Calculated properties

When Cr [Im-3m, No. 229] is calculated with AM05 (remark: doubtful), the density of states within about 0.2 eV of the Fermi energy is 0.716 states/eV per atom and the ⟨vF⟩ is 5.190 10⁵ m/s. We ran PBE on the (1 1 0) ordered Hf0.5Ti0.5N surface [P4/mmm, No. 123] (4.4 Å thin film) and found that its surface energy γ is 1.38 J m-2. When monoclinic Ba2BiTaO6 is calculated with PBE, the lattice parameter along the a axis is 10.51 Å, the b-axis length is 6.087 Å, the unit cell dimension c is 6.146 Å, the crystallographic density Dx is 7.857 g cm⁻³, the average nearest-neighbour interatomic distance is 2.181 Å and the β (conventional cell) is 125.2 °. We ran PBE on a neutral missing Zr atom (v_Zr) in cubic BaZrO3 (40-site supercell, all Δμ = 0 relative to the elemental phases) and found that its formation energy E_f is 15.61 eV. We ran PBE on the (110) surface of Ba2CaOsO6 [Fm-3m] (11.9 Å film) (remark: doubtful) and found that its density of states within about 0.2 eV of the Fermi energy is 0.308 states/eV per atom, its spin polarisation of the electronic states near the Fermi level is 91.58 % and its largest local spin magnetic moment μ_spin is 0.946 Bohr magnetons. We ran PBE on Au1 Hf2 [I4/mmm, No. 139] and found that its density of states within about 0.2 eV of the Fermi energy is 0.360 states/eV per atom and its ⟨vF⟩ is 4.951 10⁵ m/s. When a 2D sheet of Hf3 S1 Se3 Te2 [Cm, No. 8] (1-layer slab) is calculated with r2SCAN+D3(BJ), the electron affinity (EA) is 4.75 eV. We ran PBE on the (11-20) C2 K2 Pt1 surface [P-3m1, No. 164] (10.4 Å thin film) and found that its surface energy γ is 0.33 J m-2.